{"compound": "WCo2Ga", "space_group": "P4/mmm", "system": "neutral cobalt-on-tungsten antisite (Co(W)), 32-atom cell", "method": "HSE06", "DOS near E_F (about ±0.4 eV) [states/eV per atom]": 0.305}
{"compound": "YB", "space_group": "R-3m", "system": "neutral boron vacancy (V(B)), 28-atom cell, B-rich", "method": "r²SCAN+D3(BJ)-ATM", "defect formation enthalpy ΔH_f [eV]": 2.29}
{"compound": "ordered CdS0.75Te0.25", "space_group": "R3m", "system": "(11-20) facet, 4.2 Å film", "method": "r2SCAN", "electron affinity [eV]": 3.57}
{"compound": "LaYO3", "space_group": "P-6m2", "method": "r2SCAN", "cell volume per atom [Å³/atom]": 20.6}
{"compound": "ordered MgSn0.5Si0.5As2", "space_group": "I-4", "system": "(100) facet, 15.0 Å film", "method": "LDA", "theoretical direct band gap [eV]": 0.967}
{"compound": "Zn2PBr", "space_group": "I-42d", "system": "neutral Br-on-P antisite, 32-atom cell", "method": "LDA", "theoretical largest E_g near the Fermi energy [eV]": 1.352, "theoretical HOMO-LUMO energy gap ΔE_HL [eV]": 0.000}
{"compound": "Cd5ZnS4Te2", "space_group": "P3m1", "system": "Br substituting for Te (site 2 of 2), 1 in 8", "method": "r2SCAN", "substitution energy E_sub [eV]": 0.01}
{"compound": "Cu2MoSe4", "system": "tungsten-on-molybdenum substitution (W(Mo)) in a sheet, 1 in 4", "method": "rSCAN", "theoretical largest E_g near the Fermi energy [eV]": 1.124, "theoretical HOMO-LUMO energy gap ΔE_HL [eV]": 1.124}
{"compound": "ordered W0.25Mo1.75N", "space_group": "Pmm2", "system": "neutral molybdenum vacancy (V(Mo)) (site 4 of 7), 24-atom cell, from the pure elements", "method": "OFR2", "remark": "doubtful: it includes the strain energy of another functional's geometry", "defect formation enthalpy ΔH_f [eV]": 1.30}
{"compound": "RhAg2F8", "space_group": "C2/m", "system": "(100) facet, 9.6 Å film", "method": "LDA", "DOS near E_F (about ±0.2 eV) [states/eV per atom]": 0.759, "spin polarization near the Fermi level [%]": -56.50, "maximum local spin moment [μ_B]": 0.874}
{"compound": "ScPdGa", "space_group": "P-62m", "method": "r2SCAN", "formation energy [eV atom⁻¹]": -0.91}
{"compound": "Zn3Ga2Si3N8", "space_group": "Cmm2", "system": "indium-on-zinc substitution (In(Zn)) (4-fold site), 1 in 6", "method": "HSE06", "theoretical largest E_g near the Fermi energy [eV]": 1.448, "theoretical HOMO-LUMO energy gap ΔE_HL [eV]": 0.000}